Computed values

* TiAl in P4/mmm, randomly placed Cl atoms on Al sites, 5.9 per 100 lattice sites, or 12% of the Al sites: DFT (PBEsol) (remark: many defects may have changed form on relaxing) smallest nearest-neighbour separation between chlorine atoms 2.81 Å, shortest Cl–Al distance 2.82 Å, shortest Cl–Ti distance 2.24 Å, smallest nearest-neighbour separation between aluminum atoms 2.62 Å, shortest Al–Ti distance 2.65 Å, smallest nearest-neighbour separation between titanium atoms 2.65 Å